First-principles data

Within PBEsol, a Se atom occupying a Cl lattice site (Se_Cl) in a sheet of zirconium nitride chloride (substituted fraction x = 1/8) is found to have a net magnetic moment of the simulation cell (spin only) of 1 μ_B and a max. atomic spin moment m_s of 0.299 μ_B. In substituting for Sn in a sheet of SnZnS2 (25% In) was studied in PBE+D3(BJ) (remark: doubtful: the moment doesn't fit the electron count, so bands are partly filled on this k-mesh), where its net magnetic moment of the simulation cell (spin only) equals 0.875 μ_B and its max. atomic spin moment m_s equals 0.235 μ_B. An In atom occupying a Hg lattice site (In_Hg) (next to 3 Sb) in hexagonal BiHg2K2Sb (P-6m2, no. 187) (substituted fraction x = 1/8) was studied in PBE0 (remark: doubtful), where its net magnetic moment of the simulation cell (spin only) equals 0.000 μ_B and its max. atomic spin moment m_s equals 0.000 μ_B. A C atom occupying a N lattice site (C_N) (site 8 of 8) in monoclinic Ge2N8SiSn3 (Pm, no. 6) (6.25% C doping) was studied in PBEsol, where its net magnetic moment of the simulation cell (spin only) equals 0.999 μ_B and its max. atomic spin moment m_s equals 0.341 μ_B. A neutral O vacancy (site 1 of 3) in ZrTi3O8 (C222) (36-atom cell) was studied in PBEsol (remark: doubtful: the moment doesn't fit the electron count, so bands are partly filled on this k-mesh), where its net magnetic moment of the simulation cell (spin only) equals 1.334 μ_B and its max. atomic spin moment m_s equals 0.225 μ_B. Within PBE, a neutral Si vacancy (site 2 of 5) in GeSi5 (Cmc21) (36-atom cell) (remark: doubtful: the moment doesn't fit the electron count, so bands are partly filled on this k-mesh) is found to have a net magnetic moment of the simulation cell (spin only) of 0.682 μ_B and a max. atomic spin moment m_s of 0.145 μ_B. A neutral Y vacancy (V_Y) in tetragonal BiO2TeY (I4mm, no. 107) (calculated in a cell of 25 atoms) was studied in LDA (remark: doubtful), where its net magnetic moment of the simulation cell (spin only) equals 0.156 μ_B and its max. atomic spin moment m_s equals 0.023 μ_B. A C atom occupying a N lattice site (C_N) (site 6 of 8) in triclinic GeN8Si3Zn4 (P1, no. 1) (substituted fraction x = 1/16) was studied in PBEsol+D3(BJ), where its net magnetic moment of the simulation cell (spin only) equals 1 μ_B and its max. atomic spin moment m_s equals 0.534 μ_B.